formula; case; theory; remark; activation energy from the adsorbed state [eV]; ΔE_TS vs. isolated reactants [eV]; ΔE‡_rev (adsorbed products → TS) [eV]; max(E_later − E_earlier) over all pairs of states on the reaction pathway, desorption included [eV]
α-quartz SiO2(0001) at a coverage of 9.7 F nm⁻²; "etch step (*O)SiF3 + CF4(g) → *OCF3 + SiF4(g) (CF4 breaking the last Si-O back bond; once the site has reacted with 1 HF), 1.44 nm² surface cell"; rev-vdW-DF2//r²SCAN+rVV10; r2SCAN+rVV10 missed its lab check on barriers; 4.28; 4.13; 4.24; 4.28